Simulation summary

According to TPSS, InAl4N4As (I-4) has an average electron effective mass of 0.20 m₀. According to HISS, the (10-10) surface of hexagonal Ta2PdAl3 (P63/mmc, #194) (thickness t = 13.4 Å) (remark: doubtful: it includes the strain energy of another functional's geometry) has a surface energy of 2.39 J m⁻². According to PBE0, neutral Se on the S site (Se(S)) (site 1 of 3) in rhombohedral Hg2Zn3S3Se2 (R3m, #160) (40 atoms/cell) has a calculated largest energy gap near the Fermi level of 1.538 eV and a calculated energy gap between occupied and unoccupied states of 1.538 eV. According to MACE-MPA-0 (machine-learned potential), Pt-site Ir (Ir(Pt)) in tetragonal Pt2CuAl2 (P4/mbm, #127) (1 of 12 replaced) has an energy of substitution of 0.35 eV. At the r²SCAN+D3(BJ) level, the (110) surface of TiGeO4 (C2/m) (10.5 Å film) shows a surface energy of 0.93 J m⁻². At the DFT (r2SCAN) level, the (0 0 1) surface of cubic LaRhSi (P213, #198) (thickness t = 12.7 Å) shows a surface energy of 1.43 J m⁻². At the hybrid DFT (HSE06) level, rhombohedral BeZn4S5 (R3m, #160) shows a lattice parameter a of 3.758 Å, a c of 46.19 Å, a density ρ of 3.800 g/cm^3, a nearest-neighbor distance averaged over all atoms of 2.270 Å and a shortest interatomic contact of 2.085 Å. At the hybrid DFT (HSE06) level, Te substituting for S (site 2 of 2) in HfZr3S6 (C2/m) (1 in 18) (remark: doubtful: the cells may differ in a second way, such as a distortion that only some of them made, so their differences needn't come from the stated change) shows a near-Fermi-level density of states (DOS, window half-width ≈ 0.4 eV) of 0.219 states/eV per atom. According to r²SCAN+D3(BJ)-ATM, a neutral K-site vacancy (V(K)) in rhombohedral Cs2K2HgAs2 (R-3m, #166) (28 atoms/cell) (remark: doubtful: the moment doesn't fit the electron count, so bands are partly filled on this k-mesh) has a total spin moment per cell of 0.832 Bohr magnetons and a maximum site-projected spin moment of 0.080 Bohr magnetons. According to SCAN+rVV10, neutral interstitial In (In(i)) in rhombohedral Mg3Rh3In (R-3m, #166) (vs. pure elements, 28 atoms/cell) (remark: doubtful: it includes the strain energy of another functional's geometry) has a formation energy E_f of -1.06 eV. According to hybrid DFT (HSE06), the (0 1 0) surface of orthorhombic Ti5Nb (Amm2, #38) (thickness t = 6.5 Å) has a near-Fermi-level density of states (DOS, window half-width ≈ 0.2 eV) of 0.888 states/eV per atom. At the DFT-PBEsol level, the (1 1 1) surface of cubic Cs2UBr6 (Fm-3m, #225) (thickness t = 6.4 Å) shows a surface energy of 0.05 J m⁻². At the DFT (r2SCAN) level, the (1 0 0) surface of orthorhombic Ge5Si3C2 (Imm2, #44) (thickness t = 3.6 Å) shows an electron work function of 4.53 eV. According to hybrid DFT (HSE06), a neutral Mg-site vacancy (V(Mg)) in tetragonal MgIr2O6 (P42/mnm, #136) (vs. pure elements, 36 atoms/cell) (remark: doubtful: it includes the strain energy of another functional's geometry) has a formation energy E_f of 8.05 eV. According to MGGAC, the (1 0 0) surface of monoclinic WTiSiGe3 (C2, #5) (thickness t = 8.4 Å) has a near-Fermi-level density of states (DOS, window half-width ≈ 0.2 eV) of 0.422 states/eV per atom. According to DFT (LDA), S-site P (P(S)) (site 4 of 5) in triclinic W3MoS5Te3 (P1, #1) (1 of 10 replaced) has a calculated largest energy gap near the Fermi level of 0.586 eV and a calculated energy gap between occupied and unoccupied states of 0.000 eV. At the N12 level, a neutral Li interstitial (Li(i)) in orthorhombic Ca2GeP2 (Cmc21, #36) (vs. pure elements, 30 atoms/cell) (remark: doubtful: it includes the strain energy of another functional's geometry) shows a formation energy E_f of 0.12 eV. At the r²SCAN+SOC level, neutral Al on the Mo site (Al(Mo)) (next to 12 Al) in orthorhombic WMo3Cu2Al10 (Cmmm, #65) (vs. pure elements, 32 atoms/cell) shows a formation energy E_f of 2.54 eV. According to r²SCAN+rVV10, KNa2NiO2 (I4/mmm) (remark: doubtful: the run may have ended in a false, metastable or unconverged electronic or spin state) has a near-Fermi-level density of states (DOS, window half-width ≈ 0.4 eV) of 0.452 states/eV per atom, a spin polarization P close to the Fermi level of -100 % and a maximum site-projected spin moment of 0.768 Bohr magnetons. At the DFT-PBEsol level, the (0 1 0) surface of orthorhombic HfZrSn (Pnma, #62) (thickness t = 9.6 Å) shows a calculated VBM–CBM gap of 0.00 eV. According to DFT (r2SCAN), the (11-20) surface of rhombohedral Ru2PtAg (R3m, #160) (thickness t = 8.1 Å) has a near-Fermi-level density of states (DOS, window half-width ≈ 0.2 eV) of 1.020 states/eV per atom. According to vdW-DF-C09, the (0 1 0) surface of monoclinic La6C2N (C2/m, #12) (thickness t = 3.6 Å) (remark: doubtful: it includes the strain energy of another functional's geometry) has a surface energy of 1.12 J m⁻². According to DFT (r2SCAN), the (10-10) surface of Ti2Ni3Cu3 (R32) (9.8 Å film) has a near-Fermi-level density of states (DOS, window half-width ≈ 0.2 eV) of 0.632 states/eV per atom. At the r²SCAN+D3(BJ) level, rhombohedral Hf2Te3 (R-3, #148) shows a near-Fermi-level density of states (DOS, window half-width ≈ 0.4 eV) of 0.447 states/eV per atom.